{"formula": "orthorhombic LaNiO3", "sg": "Imma", "case": "+1.5% [010]/[001] shear strain", "xc": "DFT-PBEsol", "lowest optical phonon at the zone centre (negative if imaginary) [cm⁻¹]": 82.12}
{"formula": "orthorhombic InGaS2Se", "sg": "Cmc2_1", "case": "under uniaxial strain of -1.5% in the [010] direction", "xc": "DFT (LDA)", "computed smallest direct gap [eV]": 1.341}